Within DD-PBE0, one F atom replacing one O atom in a-InGaZnO4 at a reduced density of 4.75 g/cm³ (O site originally coordinated by two Ga (1.84, 2.02 Å), one In (2.25 Å) and one Zn (2.35 Å)) (remark: a learned potential made the glass; not checked against measurements; one site in one model) is found to have a ΔE for filling V_O with ½F2 (q = 0 → +1, EF = E_CBM, negative if favorable) of -4.30 eV.
Within rev-vdW-DF2 on r2SCAN+rVV10 geometries, the reaction Si-CH3 + NH3 → Si-NH2 + CH4 of one molecule with one Si-CH3 bond in porous low-k organosilicate glass (SiCOH) with two methyl groups per three Si atoms (simulated as Si27C18O45H54) (lowest among the bonds of this kind examined) (remark: the same calculation in r2SCAN+rVV10 missed its lab check on reaction energies; the glass is a bond-switching model) is found to have a net reaction energy (zero at infinitely separated molecule and glass, byproduct evolved as free gas, exothermic negative) of -0.72 eV.
SiHCl3(ads) on CoSi(100) with Co/Si termination was studied in optB88-vdW//rev-vdW-DF2 (remark: the same calculation in rev-vdW-DF2 missed its lab check; a pose with a barely broken bond is lower; some starts fell apart, so it may be short-lived), where its chemisorption or physisorption energy (negative if bound) equals -1.19 eV and its formation energy E_f with respect to gaseous HCl, SiH4 and H2 equals -3.69 eV.
pseudomorphic Re/Rh(111) was studied in r2SCAN+rVV10 (remark: this method missed its lab check on wetting; the slab's magnetism may be an artefact), where its ΔEf (ML 1) per atom vs. unstrained bulk metal, negative for wetting equals 0.22 eV, its energy change per atom on transferring metal from its unstrained bulk to monolayer 2 equals -0.08 eV, its energy change per atom on transferring metal from its unstrained bulk to monolayer 3 equals -0.02 eV, its γ(1 ML/substrate) − γ(bare substrate), with μ_metal = E_bulk equals 0.56 J/m2, its per-atom atomization energy of the first adsorbed monolayer, to free atoms and the bare substrate equals 7.74 eV and its energy per film atom to move the first monolayer from on top of the substrate to just below its top layer equals -0.72 eV.
the Si-terminated C54 TiSi2(111) slab with O substituted at one Si site 0.6 Å below the surface (O relaxes to an off-site position, axes chosen so that a < b < c) was studied in rev-vdW-DF2 (remark: the clean surface is partly reconstructed), where its Δz of O from the topmost clean-surface atoms (positive outward) equals -0.52 angstrom, its off-centre displacement of the oxygen atom equals 0.95 angstrom, its nearest O–Ti separation equals 1.93 angstrom, its Bader charge on O equals -1.17 e and its Δr_max (host atoms) equals 0.55 angstrom.
Within HSE06, a vacancy of O in wurtzite ZnO (P63mc) (net spin 1 μB at charge +1 and 0 μB at charge 0) (remark: one charge is never the lowest (negative U); such energies were too low in their lab check) is found to have a photon energy of vertical emission on electron capture at charge +1, if radiative of 0.06 eV, a vertical photoionization energy for electron emission from charge state 0 of 2.25 eV, a vertical optical emission energy, defect to valence band, charge 0 before capture of 0.29 eV and a vertical optical transition energy for hole ionization at q = +1 of 2.48 eV.
Within scalar-relativistic LDA, an isolated system of two neutral titanium atoms (energies in the center-of-mass system, collision at zero impact parameter, lowest state found) (remark: not checked against measurements) is found to have an apsis of the collision at 1000 eV of 0.4881 angstrom and an apsis of the collision at 3000 eV of 0.3275 angstrom.
A surface Ru atom (bonded to 9 Ru, and to N of the adsorbate; 1.1 Å below the adsorbate-free surface's top heavy atom) beside intact adsorbed imidazole on Ru(0001) with a quarter monolayer of atomic oxygen adsorbed at hcp hollows in a (2×2) arrangement (surface coverage 0.99 nm⁻²) was studied in PBEsol ΔSCF on r2SCAN+rVV10 geometries (remark: its lab check passed, but had no case like this), where its ruthenium 3d5/2 electron binding energy below the Fermi level after calibration against a single experimental peak equals 279.77 eV and its binding energy offset of the ruthenium 3d5/2 photoemission peak from the substrate's own peak equals -0.23 eV.